The (010) facet of SnGeBi2Se5 in Cm (8.7 Å film) was studied in LDA, where its theoretical direct band gap equals 0.364 eV.

Within MS1, the (10-10) facet of hexagonal BaBr2 (21.9 Å film) is found to have a theoretical direct band gap of 4.624 eV.

A sheet of Ta2W2S7Se in Cm (2 layers) was studied in MS1 (remark: doubtful: the gap is so narrow that the bands may be crossed or inverted), where its theoretical direct band gap equals 0.180 eV.

Within HSEsol, the (100) surface of MgZn4Se5 in I-4 (18.0 Å film) is found to have a theoretical direct band gap of 1.952 eV.

Ti6Ga2O in Fm-3m was studied in HISS, where its theoretical direct band gap equals 0.566 eV and its directionally averaged hole effective mass (harmonic mean) equals 1.028 m_e.

Within HISS, the (100) facet of Ga3Al2Sb5 in C2 (9.7 Å film) is found to have a theoretical direct band gap of 1.219 eV. When Al0.4Ga0.6Sb (alloy, F-43m) is measured, the band gap is 1.16 eV (300 K, cast ingot, p-type 8.6e17 to 2.8e18 cm-3, optical).

The (11-20) facet of CsAcS2 in R-3m (6.6 Å film) was studied in HSEsol, where its theoretical direct band gap equals 2.606 eV.

Within HSE06, the (100) surface of Rb2PtAs2 in Cmcm (13.2 Å film) is found to have a theoretical direct band gap of 0.801 eV.